Calculated properties

amorphous SiO2 with 4.1 OH per nm², reaction O-[C4H12NSi]* + Hf(NMe2)4 → O-Hf(NMe2)3* + [C4H12NSi]NMe2 (Hf(NMe2)4 = tetrakis(dimethylamido)hafnium) at a full inhibitor layer of bis(dimethylamino)dimethylsilane (bound by SiMe2(NMe2)2 + H* → SiC4H12N* + C2H7N; 2.1 per nm²), 1.45 nm² cell, gas at 10 Pa by transition-state theory on rev-vdW-DF2//r²SCAN+rVV10 (remark: not checked against measurements; one patch of a glass that a learned potential made; the slab has a lower form; with estimated vibrations) → log10 of the net rate per site in s⁻¹ at 150 °C, for this reaction in the absence of competing ones -23.5, log10 of the net rate per site in s⁻¹ at 250 °C, for this reaction in the absence of competing ones -19.8, log10 of the net rate per site in s⁻¹ at 350 °C, for this reaction in the absence of competing ones -17.2
clean Ru(0001) surface, reaction Et2S → C2H5S* + C2H5* (Et2S = diethyl sulfide), 1.01 nm² cell, gas at 10 Pa by transition-state theory on optB88-vdW//r²SCAN+rVV10 (remark: r2SCAN+rVV10 missed its lab check on sticking probabilities; a lower path may exist; with estimated vibrations) → log10 of the net rate per site in s⁻¹ at 150 °C, for this reaction in the absence of competing ones 3.1, log10 of the net rate per site in s⁻¹ at 250 °C, for this reaction in the absence of competing ones 4.2, log10 of the net rate per site in s⁻¹ at 350 °C, for this reaction in the absence of competing ones 3.8, log10 of the net rate per site in s⁻¹ at 450 °C, for this reaction in the absence of competing ones 3.2